Simulation summary

HfZr2 (P6/mmm), -1.5% biaxial strain in the (0001) plane
functional: DFT-HSE06
remark: without LO-TO splitting
highest zone-center phonon: 159 cm-1